DFT results

Mg2N6Si3Zn (Cm, No. 8)
functional: PBE+D3
remark: doubtful: it includes the strain energy of another functional's geometry
energy of mixing from ZnSiN2 and MgSiN2 in the R3m structure: -8.792 meV/atom